DFT results

At the r2SCAN+rVV10 level, SiH2(NHtBu)2 adsorbed on 4H-SiC(0001), with one H on each top Si atom (coverage 0.64 per nm², intact) shows a net Bader charge on the adsorbate of -0.01 e and a vacuum level shift on adsorption of -0.07 eV.
At the r2SCAN+rVV10 level, Re adatom on a free-standing 1H-MoTe2 monolayer containing a single top-layer Te vacancy (adatom arriving from the upper side, at its relaxed position) shows a Bader charge of Re of -0.14 e, a Hirshfeld moment of Re of 0.89 μB, a net spin moment of 1 μB, a shortest Re-Mo distance of 2.40 Å and a shortest Re-Te distance of 2.92 Å.
According to rev-vdW-DF2 with spin-orbit coupling, a 6-layer stack of WS2 in AbA BcB CaC AbA CaC AbA stacking (anion positions in capital letters, lowest atomic plane first) (remark: not checked against measurements) has a mean electrostatic potential at layer 2's atoms minus layer 1's (from the bottom) of -51.7 mV, a mean electrostatic potential at layer 3's atoms minus layer 2's (from the bottom) of -60.6 mV, a mean electrostatic potential at layer 4's atoms minus layer 3's (from the bottom) of -59.7 mV, a mean electrostatic potential at layer 5's atoms minus layer 4's (from the bottom) of 59.1 mV and a mean electrostatic potential at layer 6's atoms minus layer 5's (from the bottom) of -67.9 mV.
According to DFT-r2SCAN, an In atom (bonded to 5 O; to 6 O without the defect; 2.45 Å from the defect) at an O vacancy (charge 0; the missing O was bonded to 1 In, 1 Ga and 1 Zn; nearest metals Ga at 1.7 Å, Zn at 1.9 Å, In at 2.4 Å, Zn at 3.0 Å and Zn at 3.5 Å) in amorphous oxide with a metal composition of In:Ga:Zn = 4:2:3 (remark: such values missed their lab check, which had only other elements; a learned potential made the glass) has a quadrupole coupling C_Q of ¹¹⁵In of -159 MHz and a field-gradient asymmetry η of 0.82.
At the r2SCAN+rVV10 level, the reaction O-H* + TiF4 → O-TiF3* + HF (first ligand exchange) on hydroxylated α-Al2O3(0001), with 15.3 bridging OH per nm² (computational cell spanning 1.37 nm^2) (remark: charges from the smooth valence density) shows a Bader charge of the reacting H atom at the transition state of 0.69 e, a Bader charge of the reacting Ti atom at the transition state of 2.43 e and a Bader charge of the reacting F atom at the transition state of -0.76 e.
According to rev-vdW-DF2, the reaction (CH3)2NNH2* → N(CH3)2* + NH2* on Mo(110) precovered with 1.1 PhMe per nm² (periodic surface cell of 1.75 square nanometres) (remark: this method missed its lab check on clean surfaces' barriers; the clean surface's cell may differ in width) has an energy of the transition state less that on the clean surface, both relative to the gas of 0.22 eV.
At the r2SCAN on PBEsol geometries level, Cr solute substituting for Ag at the edge dislocation with Burgers vector 1/2⟨110⟩ in Ag (space group Fm-3m, #225) (b = 1/2⟨110⟩, line direction ⟨112⟩, slip plane (111), defect spacing of 9.9 Å along the line) (remark: this method missed its lab check; only the best place tried, as it's hardly bound or is repelled) shows a binding energy to the dislocation (positive if they attract) of -0.01 eV.
At the DFT-r2SCAN level, an O atom (bonded to 1 In, 1 Ga and 1 Zn; to 2 In, 1 Ga and 1 Zn without the defect; 2.61 Å from the defect) at an O vacancy (charge +2; the missing O was bonded to 4 In; nearest metals In at 2.2 Å, In at 2.4 Å, In at 2.5 Å, In at 2.7 Å and In at 3.6 Å) in amorphous In-Ga-Zn oxide (In:Ga:Zn = 4:1:1) (remark: such values missed their lab check; a learned potential made the glass) shows a quadrupole coupling C_Q of ¹⁷O of 2.91 MHz and a field-gradient asymmetry η of 0.83.
According to r2SCAN with semicore states, a Ga atom (bonded to 4 O at 1.83 to 1.89 Å) in amorphous Ga-Zn oxide (Ga:Zn = 5:1) (defect-free, quenched sample 4) (remark: such values missed their lab check; a learned potential made the glass) has a quadrupole coupling C_Q of ⁷¹Ga of 19.3 MHz.
At the LC-ωPBE level, a Si dangling bond (backed by three C) near the interface of SiO2 on the polar faces of 4H-SiC (model 3) (0.6 Å into the 4H-SiC from interface 1, the Si face, (0001), of 4H-SiC against SiO2, total charge 0, reaction: Si• + HF → Si-F + H) (remark: one path at one site in one model; not checked against measurements) shows a reaction energy from separated reactants to separated products of -0.67 eV.
At the HISS level, near-interface Ga dangling bond (N3 backbonds) + SH, Si3N4 on polar GaN (0.6 Å inside GaN from interface 1, Si3N4/GaN on the (0001) Ga face) (remark: one site in one model; a lower structure may be missing; the passivant also bonds to other atoms; a nearby site is lower; a lower state of another sort isn't counted; its depth differs with its charge; the same calculation in HSE06 missed its lab check) shows a transition level above valence band of GaN (+2/0) of 1.27 eV.
At the DFT-r2SCAN level, an O atom (bonded to 1 In, 1 Ga and 1 Zn; 2.60 Å from the defect) at interstitial H (charge +1; as a hydroxyl; nearest metals Ga at 2.6 Å, Ga at 2.6 Å, In at 2.7 Å, Zn at 2.8 Å and Ga at 2.8 Å) in amorphous oxide with a metal composition of In:Ga:Zn = 2:3:1 (remark: not checked against measurements; a learned potential made the glass; includes a lasting rearrangement of the glass; without the cell's charged background, about 0.2 eV higher per unit of positive charge; with the core hole its sign may differ) shows an initial-state O 1s binding-energy shift (relative to its element's mean in the defect-free film) of -0.07 eV and an initial-state O 1s binding-energy shift (relative to the same atom without the defect) of -0.03 eV.
At the ωB97M-V/SMD//B3LYP-D4 level, the aqueous cleavage of the Si-N bond of Si(SiH3)2(NH2)-NHSiH3 (a cluster model of silicon-rich nitride) by water (helped by H3PO4) (associative pathway, 3 additional explicit waters, etchant concentration 1 mol/L) (remark: this method missed its lab check; no saddle was found, so a constrained structure stands in for it) shows a Gibbs energy of the first transition state relative to the separated reactants (Si-O forms, 25 °C) of 18.8 kJ/mol and a Gibbs energy of the sixth transition state relative to the separated reactants (Si-N breaks, 25 °C) of -7.3 kJ/mol.
At the harmonic transition-state theory on optB88-vdW//rev-vdW-DF2 level, the dissociation step SiH3SiH2(a) → SiH3(a) + SiH2(a) on the Si-terminated Mo3Si(110) slab with extra Si preadsorbed at an areal density of 14.8 nm⁻² (periodic surface cell of 1.35 square nanometres) (remark: the same calculation in rev-vdW-DF2 missed its lab check on clean surfaces' barriers; the surface itself rearranges; an adsorbed state may be short-lived; the layer has a lower arrangement that the search missed) shows a log10 of the backward rate constant in s⁻¹ (300 °C, per site at unit coverages) of -3.5.
At the DFT-r2SCAN level, a Mg(Al) center in NbAl3 (space group I4/mmm, #139) (most stable of the symmetry-inequivalent sites) shows a Bader charge of Mg of 1.51 e, a magnetic moment of Mg of 0 μB, a relaxation volume of 4.2 Å³, a shortest Mg-Nb distance of 2.77 Å and a shortest Mg-Al distance of 2.88 Å.
At the r2SCAN ΔSCF on HSE06 geometries level, an O atom (bonded to 2 Al at 1.80 to 1.88 Å, 1 Ga at 1.86 Å and 1 Zn at 1.99 Å; 4.6 Å from the defect's centre; 0.1 Å into the amorphous Al2O3 from the interface) at an O vacancy (charge +2; 0.2 Å into the amorphous InGa3Zn2O8 from the interface) in a stack of a-Al2O3-coated a-InGa3Zn2O8 (remark: atoms' shifts narrowly missed their lab check; one small model of the interface; includes a wider rearrangement of the stack) shows a core-level O 1s binding-energy shift (relative to the mean line inside the amorphous Al2O3 without the defect) of 0.84 eV.